First-principles data

According to optB88-vdW, monoclinic Pb6STe5 in C2/m has a mean atomic volume of 35.2 Å^3/atom.

According to LC-ωPBE, tetragonal Mg4KSb3 in P4/mmm has a mean atomic volume of 30.0 Å^3/atom.

According to r2SCAN meta-GGA, Ba2SrZn2 in P-3m1 has a mean atomic volume of 38.2 Å^3/atom.

According to DFT-LDA, rhombohedral AgI3 in R-3m has a mean atomic volume of 35.9 Å^3/atom.